Simulation summary

1. tetragonal Sc9Pd11 [I4/m, No. 87], pressure: 4 GPa: r2SCAN unit cell dimension a 10.10 angstrom, c 6.679 angstrom, mass density 7.680 g/cm³, nearest-neighbor distance averaged over all atoms 2.737 angstrom, mean distance between the Sc site and its first-shell neighbors 2.822 angstrom